## Hf3NbO8 (Pmm2)
SevenNet-0 (machine-learned potential) results
shear modulus (Hill average): 44.36 GPa
Young's modulus (Hill average): 121.8 GPa
Poisson's ratio (Hill average): 0.373
longitudinal speed of sound in a polycrystal: 4.842 km/s
transverse speed of sound in a polycrystal: 2.181 km/s
elastic Debye temperature: 327.1 K